DFT results

Calculations on Hf<sub>3</sub>N<sub>2</sub>O<sub>3</sub> [Cmcm] (uniaxial strain ∥ [001]: +2.25%) with MACE-MPA-0 (machine-learned potential) yield a V/N of 14 A^3/atom.